Al$_{3}$ErPt$_{2}$ [P6/mmm], (22$\bar{4}$1)-oriented surface by r2SCAN → E$_{surf}$ 1.61 J/m²
V$_{2}$W [P$\bar{3}$m1], (21$\bar{3}$0)-oriented surface by r2SCAN → E$_{surf}$ 3.12 J/m²
Ga5Al3SiO14 [R3], (01-12) surface by r2SCAN → E$_{surf}$ 1.50 J/m²
Sc17Ti4Ta4C21 [P-1], (01-1) surface by r2SCAN → E$_{surf}$ 2.16 J/m²